{"compound": "orthorhombic tantalum tungsten carbide Ta₂WC₃", "space_group": "Pnma", "method": "r2SCAN", "volume per atom [Å^3/atom]": 10.9}
{"compound": "orthorhombic Pt-Ag-Sn compound Pt₃AgSn₄", "space_group": "Cmce", "method": "r2SCAN", "theoretical density [g/cm³]": 11.65, "decomposition energy ΔEd (compound minus competing phases) [meV per atom]": 55, "cohesive energy Ec [eV per atom]": 4.54, "DOS(EF) [per eV per atom]": 0.35}
{"compound": "monoclinic indium gallium oxide In₇Ga₅O₁₈", "space_group": "Cm", "method": "HSE06", "calculated minimum direct band gap [eV]": 3.22, "calculated band gap with SOC [eV]": 3.20}
{"compound": "triclinic Hg₆Cd₁₁SnSe₆S₁₂(1-10)", "space_group": "P1", "method": "r2SCAN+rVV10", "surface energy σ [J/m^2]": 0.35}